| formula | space group | system | theory | remark | result | experiment |
|---|---|---|---|---|---|---|
| GeSi5C6 | P3m1 | +1.5% uniaxial strain along [11-20] | PBEsol | - | reciprocal of the direction-averaged inverse hole effective mass 0.587 m_e; strain energy per atom 3.152 meV atom⁻¹; uniaxial stress (tension positive) 6.490 GPa | - |
| dinickel germanide | P63/mmc | - | PBE | - | D(E) averaged from about 0.2 eV below to about 0.2 eV above EF 0.631 states/eV per atom | - |
| Ge2S3Se | P3m1 | with the lattice vectors of Pt2S3Se | optB88-vdW | - | D(E) averaged from about 0.2 eV below to about 0.2 eV above EF 0.178 states/eV per atom | - |
| Zn2Al2O5 | P63/mmc | - | SevenNet-l3i5 (machine-learned potential) | - | cell volume per atom 10.6 Å³/atom | - |
| dhcp palladium | P63/mmc | (0001) plane strained biaxially by +3%, remaining dimensions unchanged | r2SCAN | - | theoretical band gap Eg 0.00 eV | unstrained Pd (phase not stated): band gap 0 eV (a metal, no gap) |
| RbFe2Bi2 | I4/mmm | ferromagnetically ordered | PBE | - | magnetic moment per atom 0.92 μB per atom | - |
| alpha-quartz SiO2 | P3221 | +1% biaxial strain in the (0001) plane, other dimensions held | HSE06@PBE | - | theoretical band gap Eg 7.63 eV | unstrained SiO2 (quartz, P3121): band gap 9.0 eV (approximate) |
| Pb2HfSnO6 | P4/mmm | at p = 16 GPa | SevenNet-l3i5 (machine-learned potential) | - | cell volume per atom 13.0 Å³/atom | - |
| face-centered cubic titanium | - | at p = 2 GPa | optB88-vdW | - | D(E) averaged from about 0.2 eV below to about 0.2 eV above EF 1.660 states/eV per atom; average Fermi velocity 3.593 10⁵ m/s; relative enthalpy ΔH vs. the P6/mmm polymorph 75.10 meV atom⁻¹ | - |
| Ca3Li3SbPAs | P-6 | - | PBEsol | - | average electron effective mass 0.29 m_e | - |
| GeSi4C5 | Cm | -1.5% [010] uniaxial strain | PBE | - | d_max from Si to its first coordination shell 1.906 angstrom; average transverse strain 0.220 % | - |
| Ge2SSe | - | freestanding sheet, biaxial in-plane strain ε = -2.4% | LDA | doubtful | EA 3.67 eV | - |
| CdI2-type magnesium bromide | P-3m1 | - | PBE+D3(BJ) | - | K0 20 GPa | - |
| Ga5AlN6 | Cm | -1.2% uniaxial strain along [010] | PBE | - | cell volume per atom 11.5 Å³/atom | - |
| Mg3ZnO4 | Cmmm | - | HSE06@PBE | - | theoretical smallest valence-to-conduction band gap at the same k-point 5.357 eV | - |
| Ge2BiSbTe5 | P1 | ordered, space group P1, 56% unlike pairs | r2SCAN | - | cell volume per atom 33.0 Å³/atom | - |